First-principles data

crystal & symmetry & system & method & remark & mean magnitude of the group velocity on the Fermi surface [10⁵ m/s] \\
\hline
1T-platinum ditelluride & - & - & PBE+D3(BJ) & doubtful & 5.480 \\
zirconium monosilicide & F-43m & under an applied pressure of 12 GPa & GGA-PBEsol & - & 2.633 \\
NaBiTe$_{2}$ & P4/mmm & - & GGA-PBE & doubtful & 3.297 \\
SnCdSe$_{2}$ & P4/mmm & uniaxial strain ∥ [001]: -1.2% & GGA-PBEsol & doubtful & 6.825 \\
SrGaSi$_{2}$ & P4/mmm & under an applied pressure of 0.5 GPa & MS2 & doubtful & 6.401 \\
ScNbH$_{2}$ & Pmmm & uniaxial strain ∥ [100]: +0.8% & r²SCAN & doubtful & 3.443 \\
Cd2SbBr & No. 156 & on the lattice of Cd2AsBr & DFT-LDA & doubtful & 5.181 \\
Ni$_{2}$NH & P-4m2 & - & GGA-PBE & - & 1.758 \\